r2SCAN run on Mg2Cr3N5 (Cmc2_1) finished: formation energy from the elements = -0.76 eV atom⁻¹
r2SCAN+rVV10 run on Cs2TiTe3 (Cmcm) finished: formation energy from the elements = -1.15 eV atom⁻¹
r2SCAN run on Ti2CoSi2 (C2/m) finished: formation energy from the elements = -0.75 eV atom⁻¹
HSE06 run on RbTlTi2O5 (Cm) finished: formation energy from the elements = -2.55 eV atom⁻¹
r2SCAN run on SnF3 (Fm-3m) finished: formation energy from the elements = -2.57 eV atom⁻¹
r2SCAN run on Cs2B3C13 (Cmmm) finished: formation energy from the elements = -0.12 eV atom⁻¹
r2SCAN run on LuB (Cmcm) finished: formation energy from the elements = -0.47 eV atom⁻¹
r2SCAN run on RuPt (P4/nmm) finished: formation energy from the elements = -0.04 eV atom⁻¹